First-principles data

Within r2SCAN, La2MgGa (Cmcm) is found to have a shear modulus of 25.6 GPa, a Young's modulus of 65.2 GPa, a Poisson ratio of 0.27, a density of 5.52 g/cm³, a hydrostatic bulk modulus of 47.6 GPa and a universal anisotropy index of 1.1.